Computed values

According to transition-state theory on r2SCAN+rVV10, the reaction HfCp(NMe2)3 → C11H22HfN3* + H* (by C-H scission; HfCp(NMe2)3 = (cyclopentadienyl)tris(dimethylamido)hafnium) at a full inhibitor layer of N,N-dimethylaniline (bound by PhNMe2 → C8H10N* + ½ H2; 2.0 per nm²) on bare W(110) surface (lateral cell area 1.48 nm², under 10 Pa of gas) (remark: not checked against measurements; a product has no bond to the surface, and might desorb; assumes that the H is carried off; with estimated vibrations) has a log10 of the net turnover frequency in s⁻¹ at 150 °C, neglecting competing reactions of -15.2, a log10 of the net turnover frequency in s⁻¹ at 250 °C, neglecting competing reactions of -13.6 and a log10 of the net turnover frequency in s⁻¹ at 350 °C, neglecting competing reactions of -12.6. At the transition-state theory on r2SCAN+rVV10 level, the reaction Mo(PhEt)2 → C16H19Mo* + H* (by C-H scission; Mo(PhEt)2 = bis(ethylbenzene)molybdenum) at a full inhibitor layer of aniline (bound by aniline → C6H6N* + ½ H2; 2.6 per nm²), less one molecule per cell, on bare Mo(110) surface (lateral cell area 1.54 nm², under 10 Pa of gas) (remark: not checked against measurements; a spectator ligand has slipped on or left its metal; a structure isn't fully relaxed; with estimated vibrations) shows a log10 of the net turnover frequency in s⁻¹ at 150 °C, neglecting competing reactions of 4.2, a log10 of the net turnover frequency in s⁻¹ at 250 °C, neglecting competing reactions of 4.1 and a log10 of the net turnover frequency in s⁻¹ at 350 °C, neglecting competing reactions of 4.1. At the transition-state theory on HSE06-D3(BJ)//r2SCAN+rVV10 level, the reaction [C5H7O2]* + Hf(OtBu)4 → OtBu* + [C5H7O2]Hf(OtBu)3 (Hf(OtBu)4 = tetrakis(tert-butoxo)hafnium) at a full inhibitor layer of acetylacetone (enol) (bound by Hacac + NH2* → C5H7O2* + NH3; 3.4 per nm²), less one molecule per cell, on a-Si₃N₄ with an areal density of 4.3 per nm² for NH₂ and 4.3 per nm² for NH (lateral cell area 1.16 nm², under 10 Pa of gas) (remark: not checked against measurements; crowded by its periodic images; from a constrained structure, not a true saddle; its edge-sharing tetrahedra may be unusually reactive; one patch of a glass that a learned potential made; the final products' energy is unknown; the slab has a lower form; with estimated vibrations) shows a log10 of the net turnover frequency in s⁻¹ at 150 °C, neglecting competing reactions of -54.8, a log10 of the net turnover frequency in s⁻¹ at 250 °C, neglecting competing reactions of -45.7 and a log10 of the net turnover frequency in s⁻¹ at 350 °C, neglecting competing reactions of -39.5. At the transition-state theory on optB88-vdW//r2SCAN+rVV10 level, the reaction O-H* + HfCl4 → O-HfCl3* + HCl at a full inhibitor layer of butyltrihydroxysilane (bound by Si(nBu)(OH)3 + H* → SiC4H11O2* + H2O; 2.8 per nm²), less one molecule per cell, on a-SiO₂ (4.1 OH/nm²) (lateral cell area 1.45 nm², under 10 Pa of gas) (remark: not checked against measurements; one patch of a glass that a learned potential made; the slab has a lower form; the top may be a constrained point on the way into the layer; with estimated vibrations) shows a log10 of the net turnover frequency in s⁻¹ at 150 °C, neglecting competing reactions of 4.2, a log10 of the net turnover frequency in s⁻¹ at 250 °C, neglecting competing reactions of 4.1 and a log10 of the net turnover frequency in s⁻¹ at 350 °C, neglecting competing reactions of 4.1. According to transition-state theory on rev-vdW-DF2//r2SCAN+rVV10, the reaction [C6H13S]* + MoCl5 → Cl* + [C6H13S]MoCl4 at a full inhibitor layer of hexanethiol (bound by HexSH → C6H13S* + ½ H2; 5.6 per nm²), less one molecule per cell, on TiN(100) (clean surface) (lateral cell area 1.78 nm², under 10 Pa of gas) (remark: not checked against measurements; from a constrained structure, not a true saddle; the adsorbed precursor is ionized, so this holds only at about one per cell; the products lie above the transition state; with estimated vibrations) has a log10 of the net turnover frequency in s⁻¹ at 250 °C, neglecting competing reactions of -2.7, a log10 of the net turnover frequency in s⁻¹ at 400 °C, neglecting competing reactions of -2.5 and a log10 of the net turnover frequency in s⁻¹ at 550 °C, neglecting competing reactions of -2.3. At the transition-state theory on optB88-vdW//r2SCAN+rVV10 level, the reaction O-H* + HfCp2Me2 → O-Hf(C5H5)2Me* + CH4 (HfCp2Me2 = bis(cyclopentadienyl)dimethylhafnium) on amorphous WO3 with 4.1 OH per nm² (a model of tungsten's native oxide) (1.46 nm² cell, gas at 10 Pa) (remark: r2SCAN+rVV10 missed its lab check on sticking probabilities; a lower path may exist; one patch of a glass that a learned potential made) shows a log10 of the net turnover frequency in s⁻¹ at 150 °C, neglecting competing reactions of 4.1, a log10 of the net turnover frequency in s⁻¹ at 250 °C, neglecting competing reactions of 4.1, a log10 of the net turnover frequency in s⁻¹ at 350 °C, neglecting competing reactions of 4.0 and a log10 of the net turnover frequency in s⁻¹ at 450 °C, neglecting competing reactions of 3.9. At the transition-state theory on ωB97M-V//r2SCAN+rVV10 level, the reaction O-H* + GaCl3 → O-GaCl2* + HCl at a full inhibitor layer of (dimethylamino)trimethylsilane (bound by SiMe3(NMe2) + H* → SiC3H9* + C2H7N; 2.7 per nm²), less one molecule per cell, on a-Al₂O₃ (7.2 OH/nm²) (lateral cell area 1.11 nm², under 10 Pa of gas) (remark: not checked against measurements; from a constrained structure, not a true saddle; one patch of a glass that a learned potential made; the slab has a lower form; the true top may be higher; with estimated vibrations) shows a log10 of the net turnover frequency in s⁻¹ at 150 °C, neglecting competing reactions of -3.1, a log10 of the net turnover frequency in s⁻¹ at 250 °C, neglecting competing reactions of 0.0 and a log10 of the net turnover frequency in s⁻¹ at 350 °C, neglecting competing reactions of 2.1. According to transition-state theory on rev-vdW-DF2//r2SCAN+rVV10, the reaction [C2H3O2]* + Hf(MeCp)2Me(OMe) → Me* + [C2H3O2]Hf(MeCp)2(OMe)* (Hf(MeCp)2Me(OMe) = methoxo(methyl)bis(methylcyclopentadienyl)hafnium) at a full inhibitor layer of acetic acid (bound by AcOH + OH* → C2H3O2* + H2O; 6.7 per nm²) on a-HfO₂ (6.7 OH/nm²) (lateral cell area 1.19 nm², under 10 Pa of gas) (remark: not checked against measurements; one patch of a glass that a learned potential made; other bonds change too; the product can fall back, so it assumes a further step that takes 1 s; with estimated vibrations) has a log10 of the net turnover frequency in s⁻¹ at 150 °C, neglecting competing reactions of -30.1, a log10 of the net turnover frequency in s⁻¹ at 250 °C, neglecting competing reactions of -27.6 and a log10 of the net turnover frequency in s⁻¹ at 350 °C, neglecting competing reactions of -25.9. At the transition-state theory on HSE06-D3(BJ)//r2SCAN+rVV10 level, the reaction O-H* + Ru(dmbd)(CO)3 → O-Ru(CO)3(dmbd·H)* (Ru(dmbd)(CO)3 = tricarbonyl(2,3-dimethylbutadiene)ruthenium) on hydroxylated monoclinic ZrO₂(-111) facet bearing 4.5 bridging OH groups per square nanometer (lateral cell area 1.33 nm², under 10 Pa of gas) (remark: r2SCAN+rVV10 missed its lab check on sticking probabilities; a higher saddle may lie on the way; a lower path may exist; the product can fall back, so it assumes a further step that takes 1 s; with estimated vibrations) shows a log10 of the net turnover frequency in s⁻¹ at 150 °C, neglecting competing reactions of -10.8, a log10 of the net turnover frequency in s⁻¹ at 250 °C, neglecting competing reactions of -11.9, a log10 of the net turnover frequency in s⁻¹ at 350 °C, neglecting competing reactions of -12.6 and a log10 of the net turnover frequency in s⁻¹ at 450 °C, neglecting competing reactions of -13.1. According to transition-state theory on rev-vdW-DF2//r2SCAN+rVV10, the reaction RuO4 → RuO3* + O* at a full inhibitor layer of thiophene (bound by thiophene → C4H4S*; 2.5 per nm²) on bare Ru(0001) surface (lateral cell area 1.57 nm², under 10 Pa of gas) (remark: not checked against measurements; an unconfirmed saddle; other bonds change too; with estimated vibrations) has a log10 of the net turnover frequency in s⁻¹ at 150 °C, neglecting competing reactions of 4.0, a log10 of the net turnover frequency in s⁻¹ at 250 °C, neglecting competing reactions of 3.5 and a log10 of the net turnover frequency in s⁻¹ at 350 °C, neglecting competing reactions of 3.1. At the transition-state theory on rev-vdW-DF2//r2SCAN+rVV10 level, the reaction [C6H4N3]* + Ru(tmm)(CO)3 → [C6H4N3]Ru(tmm)(CO)2* + CO (Ru(tmm)(CO)3 = tricarbonyl(trimethylenemethane)ruthenium) at a full inhibitor layer of benzotriazole (bound by benzotriazole → C6H4N3* + ½ H2; 4.7 per nm²), less one molecule per cell, on bare Cu(111) surface (lateral cell area 1.48 nm², under 10 Pa of gas) (remark: not checked against measurements; with estimated vibrations) shows a log10 of the net turnover frequency in s⁻¹ at 150 °C, neglecting competing reactions of -23.6, a log10 of the net turnover frequency in s⁻¹ at 250 °C, neglecting competing reactions of -19.2 and a log10 of the net turnover frequency in s⁻¹ at 350 °C, neglecting competing reactions of -16.2. At the transition-state theory on rev-vdW-DF2//r2SCAN+rVV10 level, the reaction O-H* + Ru(EtCp)(NC4H4) → O-Ru(EtCp)* + pyrrole (Ru(EtCp)(NC4H4) = (ethylcyclopentadienyl)(pyrrolyl)ruthenium) on a-TiO₂ (4.1 OH/nm²) (lateral cell area 1.46 nm², under 10 Pa of gas) (remark: this method missed its lab check on sticking probabilities; one patch of a glass that a learned potential made; with estimated vibrations) shows a log10 of the net turnover frequency in s⁻¹ at 150 °C, neglecting competing reactions of 2.0, a log10 of the net turnover frequency in s⁻¹ at 250 °C, neglecting competing reactions of 3.0, a log10 of the net turnover frequency in s⁻¹ at 350 °C, neglecting competing reactions of 2.3 and a log10 of the net turnover frequency in s⁻¹ at 450 °C, neglecting competing reactions of 1.7. According to transition-state theory on r2SCAN+rVV10, the reaction MoCl5 → MoCl4* + Cl* on NiSi(010) without adsorbates, in the Pnma convention that takes b as the shortest axis (lateral cell area 1.13 nm², under 10 Pa of gas) (remark: this method missed its lab check on sticking probabilities; an upper limit; no saddle was found; the slab has a lower form) has a log10 of the net turnover frequency in s⁻¹ at 150 °C, neglecting competing reactions of 4.2, a log10 of the net turnover frequency in s⁻¹ at 250 °C, neglecting competing reactions of 4.1, a log10 of the net turnover frequency in s⁻¹ at 350 °C, neglecting competing reactions of 4.1 and a log10 of the net turnover frequency in s⁻¹ at 450 °C, neglecting competing reactions of 4.1. According to transition-state theory on ωB97M-V//r2SCAN+rVV10, the reaction Si-H* + GeH4 → Si-GeH3* + H2 on Si0.5Ge0.5(100)-(2×1), with one H on each dimer atom (1.22 nm² cell, gas at 10 Pa) (remark: r2SCAN+rVV10 missed its lab check on sticking probabilities; one random arrangement of the alloy; other bonds change too; with estimated vibrations) has a log10 of the net turnover frequency in s⁻¹ at 150 °C, neglecting competing reactions of -26.6, a log10 of the net turnover frequency in s⁻¹ at 250 °C, neglecting competing reactions of -21.1, a log10 of the net turnover frequency in s⁻¹ at 350 °C, neglecting competing reactions of -17.3 and a log10 of the net turnover frequency in s⁻¹ at 450 °C, neglecting competing reactions of -14.5.